Simulation summary

Within DFT-LDA, a (111) surface slab of Al (aluminum) (about 12 Å thick, with Ti for the outermost Al) is found to have a computed energy gap of 0.00 eV.

Within DFT-LDA, a (110) film of ScAlN2 (about 8 Å thick ({100} on the underlying cubic axes), with Lu for the outermost Sc) is found to have an IP of 2.71 eV.

A (11-20) slab of CaGaGeH (P3m1) (10.4 Å film) was studied in r2SCAN meta-GGA, where its geometric slab thickness excluding atomic radii equals 10.37 angstrom and its separation of the closest pair of atoms equals 1.634 angstrom.

A sheet of InGa3Se2S2 (Pm) (2 layers) was studied in HSE06@PBE, where its computed smallest direct gap equals 2.374 eV.

Within r2SCAN+rVV10, a (001) slab of CrB-type nickel monoboride (6.0 Å film) (remark: doubtful: it includes the strain energy of another functional's geometry) is found to have a surface energy of 3.01 J/m^2.

Within DFT (PBEsol), a (100) slab of HfTiO4 (hafnium titanate) (C2/m) (12.1 Å film) is found to have a surface energy of 0.95 J/m^2.

Within DFT (PBE), a neutral Cd antisite on the Sn site in CdF6Sn (R-3) (under +1.2% of biaxial strain in the (0001) plane, 32-atom cell) is found to have a maximum local spin moment of 0.283 μB.

PtPd5Si3 (Amm2) was studied in PET-OMat-S (machine-learned potential) (remark: without LO-TO splitting), where its top zone-centre optical mode equals 367 cm⁻¹.

Within HSE03, a (10-10) slab of Pb3STe2 (P-3m1) (7.8 Å film) is found to have an IP of 4.93 eV.

Within DFT (PBEsol), the (100) surface of NaZnSb (P4/nmm) (4.4 Å film) is found to have a mean nearest-neighbor separation of 2.757 angstrom, a geometric slab thickness excluding atomic radii of 2.328 angstrom and a separation of the closest pair of atoms of 2.632 angstrom.

Within LAK, GeSi15 (Amm2) is found to have a computed widest band gap in the vicinity of the Fermi level of 1.138 eV and a computed E_gap (HOMO-LUMO) of 1.138 eV.

Hf substituting for Nb in TiNbCo4 (F-43m) (1 in 4) was studied in DFT (PBEsol), where its electronic density of states near the Fermi level (within about 0.4 eV) equals 1.426 states/eV per atom and its spin polarization around the Fermi energy equals -8.73 %.

A Ge-for-Si substitution in 1H-AlCaSi (1 in 8) was studied in SevenNet-0 (machine-learned potential), where its substitutional energy equals -0.23 eV.

The (001) surface of PbF2 (P41212) (10.0 Å film) was studied in r2SCAN+D3(BJ) (remark: doubtful: it includes the strain energy of another functional's geometry), where its surface energy equals 0.49 J/m^2.

Within r2SCAN+D3(BJ), a nanosheet of I2Te2Th (C2/m) (2 layers) is found to have an energy of cleavage of 0.23 J/m^2.

A C-for-N substitution (site 3 of 6) in Al2Ga3InN6 (P3m1) (1 in 18) was studied in HSE06+D3(BJ), where its computed E_gap (HOMO-LUMO) equals 0.000 eV.